Ba2Pt3PdGe4 in P-4m2, neutral missing platinum atom (4-fold site), 30-atom supercell, referenced to the pure elements / r²SCAN / E_form 1.59 eV
Y2Lu2As2SbBi in P2/m / PET-OMat-S (machine-learned potential) / volume 26.9 Å3/atom
SrAu2ZnSn in I-4m2 / LDA (remark: doubtful: it includes the strain energy of another functional's geometry) / E_f -0.54 eV/atom
InGa5N5As in Cm, neutral copper interstitial, 36-atom supercell, referenced to the pure elements / PET-OMat-S (machine-learned potential) / E_form 2.12 eV